First-principles data

α-cristobalite SiO2(101) with 2.4 OSiMe3 and 2.4 OH per nm², recoil ejection of H from the surface, outermost H atom with 1 H-C bond to the surface, recoil along the outward surface normal, 1.63 nm² cell, 0 K by r2SCAN meta-GGA (remark: not checked against measurements) -> neutral H removal energy at frozen geometry 4.79 eV
clean Ru(0001), reaction MoO2Cl2 → MoO2Cl* + Cl* at a full inhibitor layer of 3-hexyne (bound by hexyne → C6H9* + ½ H2; 3.2 per nm²), less one molecule per cell,, A = 1.57 nm², P = 10 Pa by transition-state theory on r²SCAN+rVV10 (remark: not checked against measurements; from a constrained structure, not a true saddle; the top may be a constrained point on the way into the layer; with estimated vibrations) -> log10 of the net rate per site in s⁻¹ at 250 °C, ignoring competing reactions 4.2, log10 of the net rate per site in s⁻¹ at 400 °C, ignoring competing reactions 3.7, log10 of the net rate per site in s⁻¹ at 550 °C, ignoring competing reactions 2.8
non-polar Pbcn phase of HfO2 with 6.25% of the cations replaced by Nd and 1.56% of the O sites vacant for charge compensation, zero pressure, one Hf30Nd2O63 SQS by HSE06 on r²SCAN+rVV10 geometries (remark: not checked against measurements; 4f levels left out) -> HOMO energy relative to the polar Pca2_1 phase, anion-aligned -0.25 eV, ΔE_CBM vs polar Pca21 phase (anion alignment) -0.28 eV
fluorite CaF2, fluorine–hydrogen defect pair (F_i–H_i), lowest-energy configuration for each charge state by HSE06 hybrid DFT (remark: not checked against measurements) -> ΔE^f (q = 0, hydrostatic, ΔV/V0 = -1.5%) 82 meV, ΔE^f (q = 0, hydrostatic, ΔV/V0 = +1.5%) -79 meV, change in defect formation energy at -2% biaxial strain in the (001) plane, most favorable orientation, charge state 0 154 meV, change in defect formation energy at +2% biaxial strain in the (001) plane, most favorable orientation, charge state 0 -162 meV, change in defect formation energy at -1% strain under uniaxial stress along [110] for charge state 0, most favorable orientation 6 meV, change in defect formation energy at +1% strain under uniaxial stress along [110] for charge state 0, most favorable orientation -35 meV
amorphous In-Ga-Zn oxide (In:Ga:Zn = 5:1:3), Zn atom (bonded to 5 O; 3.55 Å from the defect) at an O vacancy holding one H (charge -1; as H on metal; the missing O was bonded to 3 In and 1 Zn; nearest metals In at 1.9 Å, Zn at 2.3 Å, In at 2.3 Å, In at 2.5 Å and In at 3.7 Å) by LAK on r²SCAN geometries (remark: such values missed their lab check; a learned potential made the glass; it may ionize in a larger cell; metals trap two of the electrons, and in HSE06 such forms are almost never as stable as charge +1) -> ⁶⁷Zn NMR quadrupolar coupling parameter C_Q 12.1 MHz
LuCd2 (space group P6/mmm, hexagonal) by RPBE (remark: the lattice has imaginary phonons at 295 K in one or more functionals) -> lattice parameter a 5.010 Å, c 3.418 Å
Sr-Ti co-doped wurtzite AlN with 25% Sr and 25% Ti on the cation sites, zero stress, single Al24Sr12Ti12N48 SQS, monodomain state by DFT-LDA (remark: not checked against measurements) -> piezoelectric tensor component e33 1.96 C m⁻², piezoelectric tensor component e31 -0.28 C m⁻², piezoelectric tensor component e15 -0.31 C m⁻², substrate-clamped piezoelectric coefficient (e31,f) -1.36 C m⁻²
[SiO2F(OH)]²⁻ anion in water, singlet tetrahedral complex by ωB97M-V/SMD//B3LYP-D4 with no outer waters -> HOMO level -8.756 eV, E_LUMO (possibly a diffuse state) 0.951 eV, ΔE_solv (continuum model) -1006.4 kJ mol⁻¹, μ (center-of-mass origin) 6.47 D